First-principles data

Calculations on interstitial O near the interface of amorphous Al2O3 on bixbyite In2O3(001) (2.7 Å into the amorphous Al2O3 from interface 2, bonded to 1 Al + 1 In + 1 O at charge +2, bonded to 2 Al + 2 In at charge -2) with TASK (remark: one site in one model; a metastable level in HSE06; includes a wider rearrangement of the stack; the defect moves or rebonds away from this site; not converged with the cell's size; its depth differs with its charge; the same calculation in HSE06 missed its lab check) yield a transition level above valence band of bixbyite In2O3 (-1/-2) of 2.52 eV.